1. Ba3 Ga2 Zn3 (No. 63): r2SCAN meta-GGA stiffness matrix element C44 13.3 GPa, stiffness matrix element C55 23.2 GPa, stiffness matrix element C66 3.9 GPa
2. Ag8 Se6 Sn1 (No. 31): r2SCAN meta-GGA stiffness matrix element C44 11.4 GPa, stiffness matrix element C55 17.7 GPa, stiffness matrix element C66 11.1 GPa
3. Zr8Sn4CN3 (P-3m1): r2SCAN meta-GGA stiffness matrix element C11 234 GPa, stiffness matrix element C12 86.0 GPa, stiffness matrix element C13 105 GPa, stiffness matrix element C33 256 GPa, stiffness matrix element C44 93.8 GPa, stiffness matrix element C14 0.4 GPa
4. Co2 Ni8 V1 (No. 12): r2SCAN meta-GGA stiffness matrix element C46 -6.4 GPa
5. Ag9 Al1 S6 (No. 1): r2SCAN meta-GGA stiffness matrix element C11 79.3 GPa, stiffness matrix element C12 56.9 GPa, stiffness matrix element C13 52.2 GPa, stiffness matrix element C22 92.2 GPa, stiffness matrix element C23 52.2 GPa, stiffness matrix element C33 82.1 GPa
6. Hf6CoIn2 (P-62m): r2SCAN meta-GGA stiffness matrix element C11 190 GPa, stiffness matrix element C12 89.1 GPa, stiffness matrix element C13 77.9 GPa, stiffness matrix element C33 196 GPa, stiffness matrix element C44 79.9 GPa
7. Ag4 La1 Mg1 Zn2 (No. 166): r2SCAN meta-GGA stiffness matrix element C11 121 GPa, stiffness matrix element C12 60.7 GPa, stiffness matrix element C13 50.8 GPa, stiffness matrix element C33 89.6 GPa, stiffness matrix element C44 18.5 GPa, stiffness matrix element C14 -14.8 GPa
8. Ca1 La1 O6 Sb1 Sr1 (No. 2): r2SCAN meta-GGA stiffness matrix element C11 200 GPa, stiffness matrix element C12 113 GPa, stiffness matrix element C13 80.1 GPa, stiffness matrix element C22 228 GPa, stiffness matrix element C23 77.1 GPa, stiffness matrix element C33 218 GPa
9. Mo2 Zn1 (No. 164): r2SCAN meta-GGA stiffness matrix element C11 356 GPa, stiffness matrix element C12 167 GPa, stiffness matrix element C13 126 GPa, stiffness matrix element C33 369 GPa, stiffness matrix element C44 63.2 GPa, stiffness matrix element C14 -41.8 GPa
10. Ge3 La3 Pt2 (No. 63): r2SCAN meta-GGA stiffness matrix element C11 162 GPa, stiffness matrix element C12 60.6 GPa, stiffness matrix element C13 63.8 GPa, stiffness matrix element C22 129 GPa, stiffness matrix element C23 47.8 GPa, stiffness matrix element C33 125 GPa
11. Mg1 Sr3 Zn3 (No. 63): r2SCAN meta-GGA stiffness matrix element C44 8.0 GPa, stiffness matrix element C55 21.0 GPa, stiffness matrix element C66 16.9 GPa
12. C4 Sc2 Ta3 (No. 12): r2SCAN meta-GGA stiffness matrix element C44 135 GPa, stiffness matrix element C55 131 GPa, stiffness matrix element C66 175 GPa, stiffness matrix element C15 -4.7 GPa, stiffness matrix element C25 -6.2 GPa, stiffness matrix element C35 8.1 GPa
13. BaCuInSn2 (Imm2): r2SCAN meta-GGA stiffness matrix element C44 31.1 GPa, stiffness matrix element C55 36.7 GPa, stiffness matrix element C66 31.0 GPa
14. As4 Ca2 Hf1 Zr1 (No. 10): r2SCAN meta-GGA stiffness matrix element C11 148 GPa, stiffness matrix element C12 38.0 GPa, stiffness matrix element C13 48.4 GPa, stiffness matrix element C22 148 GPa, stiffness matrix element C23 48.9 GPa, stiffness matrix element C33 132 GPa
15. In2 Sc5 Ti1 (No. 38): r2SCAN meta-GGA stiffness matrix element C44 40.6 GPa, stiffness matrix element C55 45.2 GPa, stiffness matrix element C66 49.0 GPa
16. Cu1 Ga1 Te2 (No. 160): r²SCAN+rVV10 stiffness matrix element C11 86.7 GPa, stiffness matrix element C12 47.9 GPa, stiffness matrix element C13 31.0 GPa, stiffness matrix element C33 105 GPa, stiffness matrix element C44 22.0 GPa, stiffness matrix element C14 -6.6 GPa
17. B2 K2 S7 (No. 15): r2SCAN meta-GGA stiffness matrix element C11 40.0 GPa, stiffness matrix element C12 12.6 GPa, stiffness matrix element C13 19.0 GPa, stiffness matrix element C22 26.8 GPa, stiffness matrix element C23 13.3 GPa, stiffness matrix element C33 50.8 GPa
18. C7H8BrCuNO (P-1): r²SCAN+rVV10 stiffness matrix element C11 16.9 GPa, stiffness matrix element C12 7.0 GPa, stiffness matrix element C13 8.4 GPa, stiffness matrix element C22 33.9 GPa, stiffness matrix element C23 9.4 GPa, stiffness matrix element C33 37.8 GPa
19. C₂₈H₂₄CoN₁₈ (No. 2): r²SCAN+rVV10 stiffness matrix element C45 -5.6 GPa, stiffness matrix element C46 0.8 GPa, stiffness matrix element C56 1.3 GPa
20. Ti2Ru3Ga (P-3m1): r2SCAN meta-GGA stiffness matrix element C11 363 GPa, stiffness matrix element C12 167 GPa, stiffness matrix element C13 163 GPa, stiffness matrix element C33 364 GPa, stiffness matrix element C44 108 GPa, stiffness matrix element C14 -5.2 GPa
21. Fe3 Ga2 Ni3 (No. 47): r2SCAN meta-GGA stiffness matrix element C11 235 GPa, stiffness matrix element C12 135 GPa, stiffness matrix element C13 171 GPa, stiffness matrix element C22 246 GPa, stiffness matrix element C23 144 GPa, stiffness matrix element C33 226 GPa
22. Cu3 Ge2 Sc3 Si1 (No. 189): r2SCAN meta-GGA stiffness matrix element C11 205 GPa, stiffness matrix element C12 59.6 GPa, stiffness matrix element C13 75.8 GPa, stiffness matrix element C33 220 GPa, stiffness matrix element C44 95.8 GPa
23. Co1 Mn1 Pt1 Ti1 (No. 47): r2SCAN meta-GGA stiffness matrix element C11 253 GPa, stiffness matrix element C12 159 GPa, stiffness matrix element C13 161 GPa, stiffness matrix element C22 223 GPa, stiffness matrix element C23 79.5 GPa, stiffness matrix element C33 250 GPa
24. C2H8Br3CdN (P21/c): r²SCAN+rVV10 stiffness matrix element C46 0.7 GPa
25. ZrCrGe (P-62m): r2SCAN meta-GGA stiffness matrix element C11 247 GPa, stiffness matrix element C12 64.3 GPa, stiffness matrix element C13 82.8 GPa, stiffness matrix element C33 180 GPa, stiffness matrix element C44 107 GPa
26. Ca1 Co1 O7 P2 (No. 2): r²SCAN+U stiffness matrix element C44 44.4 GPa, stiffness matrix element C55 60.9 GPa, stiffness matrix element C66 45.8 GPa, stiffness matrix element C14 3.2 GPa, stiffness matrix element C15 -14.9 GPa, stiffness matrix element C16 -0.7 GPa
27. hexagonal YPdAl: r2SCAN meta-GGA stiffness matrix element C11 130 GPa, stiffness matrix element C12 62.5 GPa, stiffness matrix element C13 104 GPa, stiffness matrix element C33 109 GPa, stiffness matrix element C44 48.1 GPa
28. Sr2CaYTe4 (P2/m): r²SCAN+rVV10 stiffness matrix element C44 39.9 GPa, stiffness matrix element C55 39.0 GPa, stiffness matrix element C66 28.7 GPa, stiffness matrix element C15 -14.8 GPa, stiffness matrix element C25 15.5 GPa, stiffness matrix element C35 -0.3 GPa
29. Ba1 O6 Se2 Sr1 (No. 148): r2SCAN meta-GGA stiffness matrix element C15 -3.5 GPa
30. As2 Ba6 N1 P1 (No. 14): r²SCAN+rVV10 stiffness matrix element C44 17.8 GPa, stiffness matrix element C55 12.4 GPa, stiffness matrix element C66 14.8 GPa, stiffness matrix element C15 1.3 GPa, stiffness matrix element C25 3.5 GPa, stiffness matrix element C35 -4.6 GPa
31. Sb4 Sn5 Te1 (No. 71): r²SCAN+rVV10 stiffness matrix element C11 95.9 GPa, stiffness matrix element C12 16.5 GPa, stiffness matrix element C13 59.3 GPa, stiffness matrix element C22 143 GPa, stiffness matrix element C23 20.5 GPa, stiffness matrix element C33 93.3 GPa
32. Co1 Ga3 Y4 (No. 25): r2SCAN meta-GGA stiffness matrix element C44 42.2 GPa, stiffness matrix element C55 35.8 GPa, stiffness matrix element C66 64.9 GPa